glassy InGaZnO4, In atom (neighbours O at 2.03, 2.13, 2.18 and 2.20 Å; nearest metal Zn at 3.03 Å; 1.82 Å from the defect) with the most spin in its sphere at an O vacancy (charge +1; the missing O was bonded to 2 In, 1 Ga and 1 Zn; nearest metals In at 1.8 Å, In at 2.1 Å, Ga at 2.1 Å, Zn at 2.7 Å and In at 3.1 Å) by LAK on r²SCAN geometries (remark: not checked against measurements; a learned potential made the glass; the isotropic part lacks core polarization) => ¹¹⁵In hyperfine tensor average (Axx + Ayy + Azz)/3 2531 MHz, ¹¹⁵In hyperfine interaction along the principal axis of weakest coupling 2449 MHz, principal hyperfine parameter Aii of ¹¹⁵In (second largest in magnitude) 2455 MHz, strongest principal hyperfine coupling to the indium-115 nucleus 2687 MHz